Computed values

Q: What does r2SCAN shifted to the HSE06 gap give for gallium tantalate in Cmmm, no. 65?
A: The lowest photon energy with direct absorption coefficient α_dir ≥ 1 μm⁻¹ is 4.27 eV, the calculated absorption onset relative to the band gap is 0.64 eV, the lowest photon energy with direct absorption coefficient α_dir ≥ 10 μm⁻¹ is 5.71 eV, the 589 nm absorption coefficient due to k-conserving transitions is 0.00 per μm and the ideal solar cell efficiency η (thickness L = 0.5 μm, direct absorption) is 0.0 %.

Task: estimate the r2SCAN+rVV10 shifted to the HSE06 gap result for CaZrCl6 in C2/m, no. 12.
Answer: lowest photon energy with direct absorption coefficient α_dir ≥ 1 μm⁻¹ 4.82 eV, calculated absorption onset relative to the band gap 0.23 eV, lowest photon energy with direct absorption coefficient α_dir ≥ 10 μm⁻¹ 5.06 eV, 589 nm absorption coefficient due to k-conserving transitions 0.00 per μm and ideal solar cell efficiency η (thickness L = 0.5 μm, direct absorption) 0.0 %

Task: estimate the r2SCAN+rVV10 shifted to the HSE06 gap result for K4MgCl6 in R-3c, no. 167.
Answer: lowest photon energy with direct absorption coefficient α_dir ≥ 1 μm⁻¹ 6.54 eV, calculated absorption onset relative to the band gap 0.05 eV, lowest photon energy with direct absorption coefficient α_dir ≥ 10 μm⁻¹ 7.29 eV, 589 nm absorption coefficient due to k-conserving transitions 0.00 per μm and ideal solar cell efficiency η (thickness L = 0.5 μm, direct absorption) 0.0 %

Q: What does r2SCAN shifted to the HSE06 gap give for EuMoO4F in P21/c?
A: The lowest photon energy with direct absorption coefficient α_dir ≥ 1 μm⁻¹ is 3.68 eV, the calculated absorption onset relative to the band gap is 0.09 eV, the lowest photon energy with direct absorption coefficient α_dir ≥ 10 μm⁻¹ is 3.83 eV, the 589 nm absorption coefficient due to k-conserving transitions is 0.00 per μm and the ideal solar cell efficiency η (thickness L = 0.5 μm, direct absorption) is 0.6 %.